{"compound": "2H-MoS2", "space_group": "P63/mmc", "system": "Se on S's site", "method": "DD-RSH-CAM", "only stable charge state [e]": 0.00}
{"compound": "the gas-phase ligand exchange Ru(C2H5)Cp(CO)2 + Si2H6 → RuHCp(CO)2 + CH3CH2SiH2SiH3", "method": "PBE0-D3(BJ)//ωB97X-D3(BJ)", "remark": "not checked against measurements; part of the path wasn't followed, so the barrier may be higher", "H(TS) − H(separated reactants) at 298 K on the singlet (S = 0) surface [kJ/mol]": 156.7}
{"compound": "gaseous Zr(SH)", "system": "name: (sulfanyl)zirconium", "method": "ωB97X-D3(BJ)", "remark": "a ground state's spin is unsure; the neutral has a lower form", "vibrational wavenumber in the harmonic approximation (mode 1 out of 3, lowest first) [cm^-1]": 359, "vibrational wavenumber in the harmonic approximation (mode 2 out of 3, lowest first) [cm^-1]": 472, "vibrational wavenumber in the harmonic approximation (mode 3 out of 3, lowest first) [cm^-1]": 2687}
{"compound": "gaseous Ti(NMe2)3(dmae)", "system": "dmae: 2-dimethylaminoethoxo", "method": "PBE0-D3(BJ)", "μ [D]": 2.80, "HOMO level [eV]": -5.32, "computed E_LUMO − E_HOMO [eV]": 4.80, "E_ZPVE [kJ/mol]": 1024.6, "standard molar entropy S°_m(298 K) [J/(mol K)]": 648, "harmonic IR peak position of the most intense band [cm^-1]": 2957}
{"compound": "gas-phase dissociative electron attachment e⁻ + Si(iBu)F2 → SiF2 + iBu⁻", "method": "B2GP-PLYP-D3(BJ)//ωB97X-D3(BJ)", "remark": "not checked against measurements", "thermodynamic energy threshold E_thr at 0 K [eV]": 1.68}
{"compound": "gas-phase reaction HfPhCl3 → HfCl3 + Ph", "method": "CCSD(T)//PBE0-D3(BJ)", "remark": "not checked against measurements", "BDE_298 [kJ/mol]": 364.0}
{"compound": "gas-phase electron-impact dissociative ionization BH2 + e⁻ → H⁺ + BH + 2e⁻", "method": "ωB97M-V//ωB97X-D3(BJ)", "remark": "not checked against measurements", "thermodynamic energy threshold E_thr at 0 K [eV]": 16.91}
{"compound": "(0001)-oriented α-Al2O3 with a hydroxylated surface (15.3 bridging OH sites/nm²)", "system": "band of the antisymmetric Si-Cl stretch of Cl bonded to Si (mixed with the skeletal bend at Si bonded to three Cl and O; 2 modes per cell) at the reacting site after the step O-H* + SiCl4 → O-SiCl3* + HCl, cell area 1.4 nm²", "method": "r2SCAN+rVV10", "remark": "such values missed their lab check in r2SCAN+rVV10; the product may have lower forms; less sure, as it couples to atoms that were held", "intensity-weighted mean harmonic frequency [cm^-1]": 531}
{"compound": "electron-impact ion-pair formation from gas-phase Mg(SH)2 yielding Mg(SH)⁺ and SH⁻", "method": "CCSD(T)//ωB97X-D3(BJ)", "remark": "not checked against measurements", "thermodynamic energy threshold E_thr at 0 K [eV]": 8.60}
{"compound": "a-InGaZnO4 (cooling rate 270 K/ps)", "system": "O atom (neighbours Ga at 1.77 Å (which has 4 O), Ga at 1.86 Å (4 O), In at 2.10 Å (5 O); 3.3 Å from the defect) at an O vacancy (charge +2; the missing O was bonded to 1 In and 2 Ga; nearest metals Ga at 2.1 Å, In at 2.2 Å, Ga at 2.4 Å, Zn at 3.0 Å and Ga at 3.0 Å)", "method": "r²SCAN", "remark": "such values missed their lab check; a learned potential made the glass; includes a lasting rearrangement of the glass", "¹⁷O QCC (C_Q) [MHz]": 5.84, "asymmetry parameter η of the electric field gradient tensor": 0.70}
{"compound": "OH-terminated a-MoO3 (4.1 OH/nm²) as a model for molybdenum native oxide", "system": "(ethylcyclopentadienyl)(pyrrolyl)ruthenium adsorbed, 1.46 nm² supercell, gas pressure 10 Pa", "method": "transition-state theory on rev-vdW-DF2//r2SCAN+rVV10", "remark": "not checked against measurements; one patch of a glass that a learned potential made", "log10(θ) at adsorption-desorption equilibrium for the intact molecule, 250 °C, reactions ignored": -2.4}
{"compound": "Ta2N", "space_group": "P-31m", "system": "interstitial F, most stable site, F next to 4 Ta and 3 N", "method": "r²SCAN", "F Bader charge [e]": -0.83, "Bader atomic volume of fluorine [Å3]": 7.5}
{"compound": "amorphous multicomponent oxide with In, Ga and Zn cations in a mole ratio of 5:1:3", "system": "In atom (bonded to 6 O; 3.55 Å from the defect) at interstitial H (charge -1; as a hydroxyl; nearest metals Zn at 2.6 Å, In at 2.6 Å, Zn at 3.0 Å, In at 3.0 Å and In at 3.2 Å)", "method": "HSE06 on r2SCAN geometries", "remark": "such values missed their lab check, which had only other elements; a learned potential made the glass; it may ionize in a larger cell; metals trap two of the electrons, and in HSE06 such forms are almost never as stable as charge +1; includes a lasting rearrangement of the glass", "¹¹⁵In quadrupolar coupling constant C_Q [MHz]": -354}
{"compound": "bare (110) face of RuAl", "system": "C atom (bonded to 3 H and Si; one of 3 alike) of intact adsorbed SiMe3Cl, surface concentration Γ = 1.00 nm⁻²", "method": "r2SCAN+rVV10", "remark": "at best metastable, as a reacted form is lower", "interatomic distance between bonded C and H atoms [angstrom]": 1.09, "interatomic distance between bonded C and Si atoms [angstrom]": 1.86, "Δz above the uppermost heavy atom of the adsorbate-free surface [angstrom]": 5.5}
{"compound": "bixbyite In2O3", "space_group": "Ia-3", "system": "Ti on In's site next to interstitial O, charge 0, spin 1/2, on the In site with 6 O at a mean 2.19 Å, about C1 symmetry, nucleus: In with 6 O at 2.13 to 2.25 Å, 3.03 Å from the atom with the most spin", "method": "PBEsol on HSE06 geometries", "remark": "this charge is never the stable one; the isotropic part lacks core polarization", "Fermi contact hyperfine parameter a of ¹¹⁵In [MHz]": -48.3, "¹¹⁵In anisotropic HF coupling A_aniso (A∥ = A_iso + 2A_aniso) [MHz]": -1.17}
{"compound": "hydrogen interstitial defect in amorphous In-Ga-Zn oxide of metal composition In:Ga:Zn = 1:3:6", "system": "mean over sites, EF = Ec, versus ½H2", "method": "DD-PBE0", "remark": "a learned potential made the glass; not checked against measurements; some of its traps are shallow in r2SCAN, and may ionise in a larger cell", "energy of formation for charge state -1 [eV]": -0.03}
{"compound": "capture of a free electron by vapor-phase Ru(C2H4)(CO)3 with dissociation to Ru(C2H4)(CO)2⁻ + CO", "method": "ωB97M-V//ωB97X-D3(BJ)", "remark": "not checked against measurements", "thermodynamic energy threshold E_thr at 0 K [eV]": -0.05}
{"compound": "the reaction MoH2(Cp)* → MoH2* + (Cp)* on Si-terminated tetragonal MoSi2(112)", "method": "rev-vdW-DF2", "remark": "this method missed its lab check; a much lower path may exist; the saddle is mainly another motion than the bond's breaking", "barrier height from the adsorbed reactant to the transition state [eV]": 1.73}
{"compound": "wurtzite GaN with In on 33.3% of the cation sites", "system": "(0001) film at +1% biaxial strain, one quasi-random Ga32In16N48 cell, uniform polarization reversal through the layered hexagonal structure", "method": "LDA", "remark": "not checked against measurements", "polarization switching barrier [meV per formula unit]": 475.4, "E_reversed − E_initial (dopants fixed in place) [meV per formula unit]": 0.1, "spontaneous polarisation along c, taken as half the switched charge [μC cm⁻²]": 122.4}
{"compound": "bare W(110)", "system": "reaction [C2H3O2]* + HfCl4 → Cl* + [C2H3O2]HfCl3* at a full inhibitor layer of acetic acid (bound by AcOH → C2H3O2* + ½ H2; 7.4 per nm²), less one molecule per cell,, 1.48 nm² cell", "method": "optB88-vdW//r2SCAN+rVV10", "remark": "not checked against measurements", "energy of the transition state with respect to the separated reactants [eV]": 0.76, "reaction barrier from the adsorbed state [eV]": 1.23, "E(adsorbed products) − E(separated reactants) [eV]": 0.52}
{"compound": "gaseous Ta(OMe)2", "system": "name: dimethoxotantalum", "method": "B2GP-PLYP-D3(BJ)//ωB97X-D3(BJ)", "remark": "a ground state's spin is unsure", "electronic energy difference E(quartet) − E(doublet) [eV]": 0.26}
{"compound": "MgO", "system": "P dopant on an O site (P_{O}), charge +2, spin 1/2, about C2 symmetry, nucleus: Mg with 5 O at 1.93 to 2.18 Å and 1 P at 2.41 Å, 2.41 Å from the atom with the most spin, mean of 2 alike", "method": "PBEsol on HSE06 geometries", "remark": "this charge is never the stable one; the isotropic part lacks core polarization", "A_iso(²⁵Mg) [MHz]": -8.79, "dipolar hyperfine constant b(²⁵Mg) with A∥ = a + 2b [MHz]": -1.75}
{"compound": "L12 Al3Sc Σ5 (210)[001] STGB containing P substituted for Sc", "system": "0.89 at/nm² of solute", "method": "PBEsol", "remark": "not checked against measurements", "segregation energy relative to the equivalent site in bulk Al3Sc (negative if bound), most stable site [eV]": -1.34}
{"compound": "amorphous Si2N2O", "system": "reaction Si-O + HCl → Si-Cl + H-O of one molecule with one Si-O bond, at one 1.64 Å bond picked as typical, with the attacked Si bonded to 1 O and 3 N, and the leaving O to 2 Si at an angle of 126° to the bond", "method": "PBE0-D3(BJ) on r2SCAN+rVV10 geometries", "remark": "a learned potential made the glass", "computed zone-center band gap of the bare supercell before adding the molecule [eV]": 5.91, "computed zone-center band gap of the supercell with the intact molecule next to the reaction site [eV]": 5.94, "computed electronic gap of the cell at k = 0 in the transition state (TS) [eV]": 5.85, "computed Eg(Γ) of the product cell [eV]": 6.00}
{"compound": "reaction Me-amd* → CH3NC(CH3)NCH2* + H* on Ru(0001)", "system": "Me-amd: N,N'-dimethylacetamidinate", "method": "harmonic transition-state theory on r2SCAN+rVV10//rev-vdW-DF2", "remark": "the same calculation in rev-vdW-DF2 missed its lab check on barriers", "log10(kf/s⁻¹) at 200 °C": 9.6, "log10(kf/s⁻¹) at 300 °C": 10.3, "log10(kf/s⁻¹) at 400 °C": 10.8, "log10 of the reverse rate constant in s⁻¹ at 300 °C, per site at unit coverages": 5.5}
{"compound": "free pair of neutral copper atoms", "system": "vs. Ecm, classical scattering on the repulsive part of V(r), lowest state found", "method": "scalar-relativistic PBE0", "remark": "not checked against measurements", "momentum-transfer cross section at 100 eV [Å²]": 3.47, "momentum-transfer cross section at 300 eV [Å²]": 2.17, "momentum-transfer cross section at 1000 eV [Å²]": 1.14, "momentum-transfer cross section at 3000 eV [Å²]": 0.589}
{"compound": "isolated neutral Nb–Os diatomic system", "system": "zero of energy at infinitely separated atoms, lowest electronic state obtained", "method": "scalar-relativistic MP2", "remark": "not checked against measurements; lacks spin-orbit coupling, which matters here", "interatomic potential at 1.1 Å [eV]": 129.4, "interatomic potential at 1.2 Å [eV]": 74.52, "interatomic potential at 1.3 Å [eV]": 40.62}
{"compound": "Ge–O bond cleavage in GeH2(SiH3)-OH (a cluster model of SiGe) by HF2⁻ in aqueous solution", "system": "3 additional explicit water molecules, 1 M etchant, associative mechanism", "method": "B3LYP-D4/C-PCM", "remark": "this method missed its lab check", "Gibbs free energy increase at 25 °C between the two points that define the ωB97M-V barrier [kJ/mol]": 50.5}
{"compound": "C-O bond scission in adsorbed CO to give C* + O* on N/Ti-terminated TiN(100)", "method": "rev-vdW-DF2", "TS C···O distance (bond cleavage) [angstrom]": 1.95, "absolute value of the transition-state imaginary frequency, frozen slab [cm^-1]": 323, "net charge on the adsorbate at the saddle point (Bader partitioning) [e]": -0.67, "zero-point energy contribution to the forward activation barrier [eV]": -0.04}
{"compound": "bare NiAl(110)", "system": "surface Al atom (bonded to 6 Ni and 3 Al, and to F of the adsorbate; 0.1 Å above the adsorbate-free surface's top heavy atom) beside reacted WF6 (split into F5W (on Al and Ni) and F (on Al)), coverage 1.08 per nm²", "method": "r2SCAN+rVV10", "remark": "other products may be lower", "length of the shortest aluminum–nickel bond [angstrom]": 2.45, "longest Al-Ni bond distance [angstrom]": 2.62, "shortest Al-Al bond distance [angstrom]": 2.85, "maximum bond distance r_max(Al–Al) [angstrom]": 2.94, "Al(surface)-F(adsorbate) bond distance [angstrom]": 1.85}
{"compound": "cation–anion codoped Pca2₁ HfO2 (Sc on 6.25% of cation sites, F on 3.12% of anion sites)", "system": "no applied stress, one quasirandom Hf30Sc2O62F2 supercell, single-domain homogeneous reversal by way of the T phase (P4_2/nmc)", "method": "r²SCAN", "remark": "the same calculation in r2SCAN+rVV10 missed its lab check; real films switch at far lower fields", "ideal coercive field from the steepest point of the switching energy profile, forward [MV/cm]": 19.0, "intrinsic coercive field from the maximum slope of the switching path, backward [MV/cm]": 17.0}
{"compound": "amorphous In-Ga-Zn oxide (In:Ga:Zn = 1:1:2)", "system": "O atom (neighbours In at 2.14 Å (which has 4 O), In at 2.28 Å (6 O), In at 2.32 Å (5 O), In at 2.32 Å (6 O); 2.75 Å from the defect) at an O vacancy (charge +1; the missing O was bonded to 2 In and 2 Zn; nearest metals Zn at 2.0 Å, In at 2.1 Å, In at 2.3 Å, Zn at 2.5 Å and In at 3.2 Å)", "method": "r²SCAN", "remark": "not checked against measurements; a learned potential made the glass; this form is never the stable one in HSE06", "isotropic hyperfine interaction constant of the ¹⁷O nucleus [MHz]": -58.9, "smallest-magnitude principal value of the ¹⁷O hyperfine tensor [MHz]": -50.0, "principal ¹⁷O hyperfine coupling constant of intermediate magnitude [MHz]": -50.7, "¹⁷O hyperfine coupling Azz (largest-magnitude principal value) [MHz]": -76.0}